crystal	system	theory	remark	result
clean ruthenium (0001) surface	reaction [C4H9S]* + HfCl4 → Cl* + [C4H9S]HfCl3 at a full inhibitor layer of butanethiol (bound by BuSH → C4H9S* + ½ H2; 5.7 per nm²), less one molecule per cell,, 1.57 nm² periodic slab model	rev-vdW-DF2//r2SCAN+rVV10	not checked against measurements; from a constrained structure, not a true saddle; the top may be a constrained point on the way into the layer	transition-state energy (relative to the separated reactants) 0.99 eV
bare TiN(100) slab	reaction Mo(PhEt)2 → C16H19Mo* + H* (by C-H scission, on the surface's metal atoms; Mo(PhEt)2 = bis(ethylbenzene)molybdenum), 1.16 nm² periodic slab model	rev-vdW-DF2//r2SCAN+rVV10	r2SCAN+rVV10 missed its lab check on barriers; a structure isn't fully relaxed; crowded by its periodic images	transition-state energy (relative to the separated reactants) 0.19 eV
hydroxylated monoclinic ZrO₂(1̄11) with 4.5×10¹⁴ cm⁻² bridging OH groups	reaction O-H* + HfCl4 → O-HfCl3* + HCl (first ligand exchange), 1.33 nm² simulation cell	RPBE//r2SCAN+rVV10	r2SCAN+rVV10 missed its lab check on barriers	transition-state energy (relative to the separated reactants) -0.07 eV; reverse barrier (from an intermediate) 0.80 eV; overall barrier (largest rise from any state to a later one, desorption included) 1.07 eV
amorphous Al₂O₃ with 7.2×10¹⁴ OH/cm²	reaction [C6H13S]* + MoO2Cl2 → Cl* + [C6H13S]MoO2Cl at a full inhibitor layer of hexanethiol (bound by HexSH + OH* → C6H13S* + H2O; 4.5 per nm²), 1.11 nm² periodic slab model	HSE06-D3(BJ)//r2SCAN+rVV10	not checked against measurements; from a constrained structure, not a true saddle; one patch of a glass that a learned potential made; the slab has a lower form	transition-state energy (relative to the separated reactants) -0.30 eV; activation barrier (from the adsorbed state) 0.44 eV
a-Si₃N₄ slab terminated by NH₂ (4.3 nm⁻²) and NH (4.3 nm⁻²)	reaction N-H* + HfCl4 → N-HfCl3* + HCl at a full inhibitor layer of butanoic acid (bound by nPrCOOH + NH2* → C4H7O2* + NH3; 4.3 per nm²), less one molecule per cell,, 1.16 nm² periodic slab model	optB88-vdW//r2SCAN+rVV10	not checked against measurements; its edge-sharing tetrahedra may be unusually reactive; one patch of a glass that a learned potential made; the slab has a lower form	transition-state energy (relative to the separated reactants) 0.19 eV; activation barrier (from the adsorbed state) 1.65 eV; shift of the transition-state energy by the inhibitor (inhibited less uninhibited surface, each at its best site) 1.41 eV; reaction energy (from the separated reactants to the adsorbed products) -0.44 eV; reaction energy (from the separated reactants to the separated products) -0.27 eV
clean tungsten (110) surface	reaction Mo(CO)6 → Mo(CO)6* (between the inhibitors) at a full inhibitor layer of isopropanol (bound by iPrOH → C3H7O* + ½ H2; 4.0 per nm²), 1.48 nm² periodic slab model	r2SCAN+rVV10	not checked against measurements; the inhibitors move aside, over an unknown barrier; the top may be a constrained point on the way into the layer	transition-state energy (relative to the separated reactants) 0.77 eV; activation barrier (from the adsorbed state) 1.23 eV
methylated amorphous SiO2 (a model of SiOCH), with 2.8 Si-CH3 and 1.4 OH per nm²	reaction Ru(tmm)(CO)3 → Ru(tmm)(CO)2* + CO (Ru(tmm)(CO)3 = tricarbonyl(trimethylenemethane)ruthenium) at a full inhibitor layer of HCOOH (bound by HCOOH + OH* → CHO2* + H2O; 1.4 per nm²), 1.45 nm² cell	rev-vdW-DF2//r2SCAN+rVV10	not checked against measurements; an unconfirmed saddle; one patch of a glass that a learned potential made; the slab may have a lower form	transition-state energy (relative to the separated reactants) 1.33 eV; activation barrier (from the adsorbed state) 1.74 eV; shift of the transition-state energy by the inhibitor (inhibited less uninhibited surface, each at its best site) 0.12 eV
phosphosilicate glass with one P to eight Si (modelled as Si32P4O74)	reaction P=O + H2O → P(OH)-OH of one molecule with one P=O bond, at one 1.45 Å bond picked as typical, with the attacked P bonded to O at 1.45, O at 1.55, O at 1.55 and O at 1.59 Å, and the double bond's O to 1 P	PBE0-D3(BJ) on r2SCAN+rVV10 geometries	barely checked against measurements; the glass is a bond-switching model; probably about 0.2 eV too low, to judge by coupled cluster on molecules	transition-state energy (relative to the free gas and the empty glass) 1.20 eV; activation barrier (from the molecule's lowest state beside the bond) 1.67 eV
clean copper (111) surface	reaction RuO4 → RuO3* + O* at a full inhibitor layer of butanoic acid (bound by nPrCOOH → C4H7O2* + ½ H2; 6.1 per nm²), less one molecule per cell,, 1.48 nm² periodic slab model	r2SCAN+rVV10	not checked against measurements; the inhibitors move aside, over an unknown barrier; the top may be a constrained point on the way into the layer	transition-state energy (relative to the separated reactants) -0.84 eV; shift of the transition-state energy by the inhibitor (inhibited less uninhibited surface, each at its best site) 1.97 eV
clean molybdenum (110) surface	reaction Hf(NMe2)4 → Hf(NMe2)3* + NMe2* (Hf(NMe2)4 = tetrakis(dimethylamido)hafnium) at a full inhibitor layer of trimethoxy(propyl)silane (bound by Si(nPr)(OMe)3 → SiC5H13O2* + CH2O* + ½ H2; 2.0 per nm²), 1.54 nm² periodic slab model	optB88-vdW//r2SCAN+rVV10	not checked against measurements; an unconfirmed saddle; the inhibitors move aside, over an unknown barrier	transition-state energy (relative to the separated reactants) 0.74 eV; activation barrier (from the adsorbed state) 1.72 eV; shift of the transition-state energy by the inhibitor (inhibited less uninhibited surface, each at its best site) 3.49 eV
amorphous TiO2 with 4.1 OH per nm²	reaction MoCl5 → MoCl4* + Cl* at a full inhibitor layer of trimethoxy(propyl)silane (bound by Si(nPr)(OMe)3 + H* → SiC5H13O2* + CH4O; 2.0 per nm²), 1.46 nm² cell	optB88-vdW//r2SCAN+rVV10	not checked against measurements; from a constrained structure, not a true saddle; one patch of a glass that a learned potential made; the true top may be higher	transition-state energy (relative to the separated reactants) -1.01 eV; shift of the transition-state energy by the inhibitor (inhibited less uninhibited surface, each at its best site) 0.29 eV
amorphous silicon oxyfluoride (SiOF) whose F atomic fraction is 7% (represented by Si₃₆F₈O₆₈)	reaction Si-F + HBr → Si-Br + HF of one molecule with one Si-F bond, local environment of one 1.58 Å bond selected for an energetically low transition state: target Si linked to 1 F and 3 O, outgoing F to 1 Si	r2SCAN+rVV10	barely checked against measurements; the glass is a bond-switching model; probably about 0.2 eV too low, to judge by coupled cluster on molecules	transition-state energy (relative to the free gas and the empty glass) 1.39 eV; activation barrier (from the molecule's lowest state beside the bond) 1.81 eV
Si₂₈B₆P₄O₇₅ model of BPSG with three B and two P for every 14 Si	reaction P-O + H2O → P-OH + H-O of one molecule with one P-O bond, for cleavage of one typical 1.56 Å bond between the P under attack (bound to 4 O) and the departing O (bound to 1 P and 1 Si, bond angle 151°)	r2SCAN on r2SCAN+rVV10 geometries	barely checked against measurements; the glass is a bond-switching model; other bonds change too; probably about 0.2 eV too low, to judge by coupled cluster on molecules; the highest of 2 saddles; the H passes by way of another atom; a higher saddle may lie on the way	transition-state energy (relative to the free gas and the empty glass) 1.40 eV
amorphous WO₃, OH coverage 4.1 nm⁻² (native WOx model)	reaction O-H* + Ru(EtCp)2 → O-Ru(EtCp)* + EtCpH (Ru(EtCp)2 = bis(ethylcyclopentadienyl)ruthenium) at a full inhibitor layer of acetic acid (bound by AcOH + OH* → C2H3O2* + H2O; 3.4 per nm²), 1.46 nm² periodic slab model	HSE06-D3(BJ)//r2SCAN+rVV10	not checked against measurements; from a constrained structure, not a true saddle; its electronic state is in doubt; one patch of a glass that a learned potential made	transition-state energy (relative to the separated reactants) 2.57 eV; activation barrier (from the adsorbed state) 3.50 eV; shift of the transition-state energy by the inhibitor (inhibited less uninhibited surface, each at its best site) 2.70 eV
amorphous HfO₂ with 6.7×10¹⁴ OH/cm²	reaction O-H* + HfCp2Me2 → O-Hf(C5H5)2Me* + CH4 (HfCp2Me2 = bis(cyclopentadienyl)dimethylhafnium) at a full inhibitor layer of (dimethylamino)trimethylsilane (bound by SiMe3(NMe2) + H* → SiC3H9* + C2H7N; 2.5 per nm²), less one molecule per cell,, 1.19 nm² periodic slab model	r2SCAN+rVV10	not checked against measurements; one patch of a glass that a learned potential made	transition-state energy (relative to the separated reactants) 0.18 eV; activation barrier (from the adsorbed state) 1.23 eV; shift of the transition-state energy by the inhibitor (inhibited less uninhibited surface, each at its best site) 0.61 eV; reaction energy (from the separated reactants to the adsorbed products) -1.74 eV; reaction energy (from the separated reactants to the separated products) -2.00 eV
Si₄₄O₆₆ model of amorphous SiOₓ with x = 1.5	reaction Si-Si + NH3 → Si-NH2 + H-Si of one molecule with one Si-Si bond, at one 2.34 Å bond picked as typical, with the attacked Si bonded to 2 O and 2 Si, and the leaving Si to 4 Si at angles of 96°, 97° and 104° to the bond	PBE0-D3(BJ) on r2SCAN+rVV10 geometries	barely checked against measurements; the glass is a bond-switching model; probably about 0.2 eV too low, to judge by coupled cluster on molecules; the highest of 2 saddles	transition-state energy (relative to the free gas and the empty glass) 2.54 eV